Calculated properties

## reaction Co(iPr-dad)2(g) + Al(CH3CH(CH2)CH3)3(g) → CoAl(s) + 3 CH3C(CH2)CH3(g) + 4 CH3CCH(g) + 4 HCN(g) + 15/2 H2(g), iPr-dad: 1,4-diisopropyl-1,4-diazabutadiene
rev-vdW-DF2 results
remark: this method missed its lab check, putting depositions too far uphill
reaction energy (electronic): 17.02 eV
thermodynamic driving force as ΔG of reaction at 200 °C, each gas at 1 bar: 2.66 eV
thermodynamic driving force as ΔG of reaction at 300 °C, each gas at 1 bar: 0.17 eV
thermodynamic driving force as ΔG of reaction at 400 °C, each gas at 1 bar: -2.33 eV